Calculated properties

formula; space group; functional; elastic constant (C11) [GPa]; elastic constant (C12) [GPa]; elastic constant (C13) [GPa]; elastic constant (C22) [GPa]; elastic constant (C23) [GPa]; elastic constant (C33) [GPa]
La2Pd3Ga2 intermetallic; Cmcm; r2SCAN meta-GGA; 137; 69.2; 83.6; 133; 73.4; 114